## Sn$_{2}$In$_{7}$ in P$\bar{3}$1m
DFT (PBEsol) results
remark: doubtful
density of electronic states g(E) within roughly 0.4 eV on either side of the Fermi level: 0.468 states/eV per atom

## SnCdPb$_{3}$Te$_{5}$ in Cm
PET-OMat-S (machine-learned potential) results
K$_{0}$: 38 GPa